First-principles data

| compound | symmetry | theory | remark | computed band gap [eV] |
|---|---|---|---|---|
| Be$_{4}$PoSe$_{3}$ | Pmm2 | r2SCAN+rVV10 | - | 1.54 |
| La7Cu8RhO16 | P-1 | r2SCANh | - | 2.47 |
| HfGeO4 | I41/a | HSE06 | - | 6.21 |
| SnMgCa$_{3}$Te$_{5}$ | R3m | r²SCAN | - | 0.79 |
| Hg$_{2}$Be$_{8}$Po$_{7}$Te$_{3}$ | P1 | HSE06 | - | 1.98 |
| Dy$_{15}$AsO$_{24}$ | R3 | HSE06 | 4f levels left out | 4.38 |
| ZrLa$_{2}$CaO$_{6}$ | P2$_{1}$ | HSE06 | - | 5.96 |
| TiPtS$_{4}$ | P3m1 | HSE06 | - | 0.98 |
| In15IrV15AsO64 | P1 | r²SCAN | - | 0.94 |
| Cd2PCl | Pna21 | HSE06 | - | 2.06 |
| CsFrS | Pnma | rev-vdW-DF2 | - | 1.73 |
| ZnMnF6 | R-3 | HSE06 | - | 4.90 |
| Al$_{4}$Ga$_{2}$O$_{9}$ | P$\bar{3}$c1 | an optimally tuned hybrid with spin-orbit coupling | - | 7.97 |
| BiBaRbTeO$_{6}$ | F$\bar{4}$3m | HSE06 | - | 2.49 |
| La$_{4}$C$_{9}$ | I$\bar{4}$3d | r²SCAN | - | 0.86 |
| TiScYCaO$_{6}$ | Pc | HSE06 | - | 4.83 |